First-principles data

## Li3ScTi4Co2Ni3Ge5 [C2]
Boltzmann transport with scattering in proportion to the density of states (r2SCAN's bands fitted to HSE06's, with spin-orbit coupling) results
thermoelectric power for 10²¹ electrons/cm³ at 600 K assuming a relaxation time inversely proportional to the density of states: -74 uV/K
S (p-type, 10²¹ cm⁻³, 600 K, 1/τ ∝ DOS): 121 uV/K

## As2S3 [Pnma], temperature: 600, bands: hse06, doping: 21
Boltzmann transport with scattering in proportion to the density of states (r2SCAN's bands fitted to HSE06's, with spin-orbit coupling) results
thermoelectric power for 10²¹ electrons/cm³ at 600 K assuming a relaxation time inversely proportional to the density of states: -26 uV/K
S (p-type, 10²¹ cm⁻³, 600 K, 1/τ ∝ DOS): 163 uV/K